Computed values

formula; symmetry; method; remark; result
PrMg(110)/Zn2V2O7(021) stack; -; r²SCAN+rVV10 with HSE06 band edges; "this method failed a lab check: a barrier's change between two metals on one substrate; 4f levels left out"; "electron barrier 0.311 eV; hole barrier 3.14 eV"
rhombohedral Ga2O3(0001) on top of HfS2(0001); -; r²SCAN+rVV10 with HSE06 band edges; -; "valence offset (film less substrate) -0.0238 eV; conduction offset (film less substrate) 2.76 eV"
BaF2(111) on a Ca2AsI(0001) substrate; -; r²SCAN+rVV10; -; "work of separation 0.188 J/m²; shortest distance across 3.45 Å; interface dipole -0.162 eV"
Mg3P2(110) on a BAs(110) substrate; -; r²SCAN+rVV10; -; "work of separation 1.06 J/m²; shortest distance across 1.99 Å; interface dipole -1.40 eV"
TiN(100) on a ZnAl2O4(100) substrate; -; r²SCAN+rVV10; -; "shortest distance across 1.83 Å; interface dipole -2.56 eV"
PtCoO2(0001)/K3P(0001) stack; -; r²SCAN+rVV10 with HSE06 band edges; this method failed a lab check: a barrier's change between two metals on one substrate; "electron barrier -0.311 eV; hole barrier 1.18 eV"
Cmcm La3TaO7(110) on Ibam Ba2ZnAs2(110); -; r²SCAN+rVV10; -; "work of separation 1.34 J/m²; shortest distance across 2.43 Å; interface dipole -1.44 eV"
RuZrGe; Ima2; r²SCAN; -; calculated band gap 0.00 eV
CaF2(111) on top of SnSe2(0001); -; r²SCAN+rVV10 with HSE06 band edges; -; "valence offset (film less substrate) -2.99 eV; conduction offset (film less substrate) 5.23 eV"
P-3m1 HfSe2(0001) on Fd-3m Si(100), fit 3; -; r²SCAN+rVV10 with HSE06 band edges; -; "valence offset (film less substrate) -0.260 eV; conduction offset (film less substrate) -0.377 eV"
Au(111)/ScAlO3(110) stack; -; r²SCAN+rVV10 with HSE06 band edges; this method failed a lab check: a barrier's change between two metals on one substrate; "electron barrier 3.47 eV; hole barrier 3.06 eV"
Pnma Ca2GeO4(010) on P63/mmc MgMoN2(0001); -; r²SCAN+rVV10; -; "work of separation 2.13 J/m²; shortest distance across 1.87 Å; interface dipole -1.86 eV"
Nb(110) on a Bi2Se3(0001) substrate; -; r²SCAN+rVV10; this method failed a lab check: work of separation; work of separation 2.64 J/m²
1L-Bi2Te2S/1L-HfS2; -; r²SCAN+rVV10 with HSE06 band edges; -; electron barrier from the lower sheet into the upper -0.104 eV
PdNa3; Fm-3m; r²SCAN; -; volume 22.8 Å³ per atom
BaWO4(101) on an InNbO4(010) substrate; -; r²SCAN+rVV10; -; "work of separation 0.707 J/m²; shortest distance across 2.22 Å; interface dipole -1.98 eV"
LiCl(100) on a BaSiF6(10-10) substrate; -; r²SCAN+rVV10; -; "work of separation 0.292 J/m²; shortest distance across 1.91 Å; interface dipole -0.228 eV"
Bi2Se3O10(11-1) on top of CuInTe2(110); -; r²SCAN+rVV10 with HSE06 band edges; -; "valence offset (film less substrate) -3.12 eV; conduction offset (film less substrate) 0.737 eV"
Dy(10-10) on a SrN6(001) substrate; -; r²SCAN+rVV10; -; "shortest distance across 2.14 Å; interface dipole 0.936 eV"
R-3m GeSb2Te4(0001) on I41/amd CaCrO4(100); -; r²SCAN+rVV10; -; "work of separation 0.309 J/m²; shortest distance across 3.07 Å; interface dipole -0.671 eV"
Ir(111)/AlAs(111)A stack; -; r²SCAN+rVV10 with HSE06 band edges; this method failed a lab check: a barrier's change between two metals on one substrate; "electron barrier 1.32 eV; hole barrier 0.662 eV"
Re(0001)/Ho2O2Se(0001) stack; -; r²SCAN+rVV10 with HSE06 band edges; "this method failed a lab check: a barrier's change between two metals on one substrate; 4f levels left out"; "electron barrier 1.44 eV; hole barrier 1.52 eV"
rhombohedral InSe(0001) on top of Nd2O2Te(101); -; r²SCAN+rVV10 with HSE06 band edges; 4f levels left out; "valence offset (film less substrate) -1.65 eV; conduction offset (film less substrate) -2.70 eV"
Fm-3m Pd(111) on P3121 GaPO4(0001); -; r²SCAN+rVV10; -; shortest distance across 2.08 Å
CuGaTe2(110) on a trigonal SiO2(01-11) substrate; -; r²SCAN+rVV10; -; "work of separation 0.146 J/m²; shortest distance across 1.82 Å; interface dipole -0.685 eV"
R-3m TlBiTe2(10-14) on P42/mnm MgSb2O6(100); -; r²SCAN+rVV10 with HSE06 band edges; -; "valence offset (film less substrate) 3.32 eV; conduction offset (film less substrate) 0.246 eV"
HfSi on CdS(10-10); -; r²SCAN; -; interface energy 0.0828 J/m²
P63/mmc Mg(10-10) on Pnma YFeO3(110); -; r²SCAN+rVV10; this method failed a lab check: work of separation; work of separation 2.28 J/m²
ZrS(001) on a LiCl(100) substrate; -; r²SCAN+rVV10; -; "shortest distance across 2.51 Å; interface dipole 0.744 eV"
Hf3Sc; P63/mmc; r²SCAN; -; "density 10.69 g/cm³; energy above competing phases 13 meV/atom; cohesive energy 5.82 eV/atom; states at Fermi level 0.62 per eV per atom"
SrMg2As2(0001) on top of Ba2NF(10-14), coincidence cell 2; -; r²SCAN+rVV10 with HSE06 band edges; -; "valence offset (film less substrate) 0.290 eV; conduction offset (film less substrate) 0.309 eV"
InP(110) on an YCuO2(11-22) substrate, coincidence cell 2; -; r²SCAN+rVV10; -; "work of separation 1.01 J/m²; shortest distance across 2.14 Å; interface dipole 0.787 eV"